Crystal; Symmetry; System; Theory; Longitudinal elastic stiffness given to AMSET [GPa]
Mg3HgTe4; I-42m; temperature: 600, bands: hse06, carriers: electrons, doping: 19; strained cells' stresses (r2SCAN+rVV10); 57